Computed values

orthorhombic TiSi$_{2}$ [#63], scandium incorporated on the titanium sublattice by r2SCAN (remark: not checked against measurements) → solution energy of Sc relative to bulk Sc and bulk Ti 0.21 eV
cubic HfC [#225], gold incorporated on the hafnium sublattice, chemical potentials bounded by the elemental phases or spontaneous vacancy formation, competing compounds not considered by PBEsol on r²SCAN geometries (remark: not checked against measurements) → Au impurity formation energy in the Hf-rich limit, referenced to bulk Au 6.33 eV, Au impurity formation energy in the C-rich limit, referenced to bulk Au 5.11 eV